First-principles data

TPSS predicts that Ni$_{3}$Sn in Pmmn has a density of states within about 0.4 eV of the Fermi level of 0.872 states/eV per atom. PBEsol+SOC gives MnSnNi$_{6}$ in P4/mmm (periodic 1/1 multilayer) a density of states within about 0.4 eV of the Fermi level of 1.040 states/eV per atom, a largest spin moment on one atom of 3.077 μB and a largest orbital moment on one atom, in size of 0.018 μB. SOGGA gives PtRhCo$_{8}$ in P2$_{1}$/m (periodic 2/2 multilayer) a density of states within about 0.4 eV of the Fermi level of 1.228 states/eV per atom, a spin polarisation near the Fermi level of -46.99 % and a largest spin moment on one atom of 1.717 μB. AM05 gives cubic Laves phase TaCr$_{2}$ a density of states within about 0.4 eV of the Fermi level of 1.071 states/eV per atom.